DFT results

Sn$_{2}$SeS (space group P4/mmm) | hybrid DFT (HSE06) (remark: doubtful: it includes the strain energy of another functional's geometry) | ΔE$_{mix}$ vs. Fm-3m SnSe and Fm-3m SnS: 12.64 meV per atom